According to DD-PBE0 on HSE06 geometries, Br_O in beta-gallium(III) oxide (charge +2, spin 1/2, on the O site with 3 Ga at a mean 1.91 Å, about C1 symmetry, nucleus: Br with 3 Ga at 2.48 to 2.64 Å and 2 O at 2.51 to 2.81 Å, part of the defect, 2.51 Å from the atom with the most spin) (remark: this charge is never the stable one; the isotropic part lacks core polarization) has a ⁷⁹Br Fermi contact coupling of 349 MHz and an anisotropic ⁷⁹Br hyperfine constant b (A∥ = a + 2b) of 240 MHz.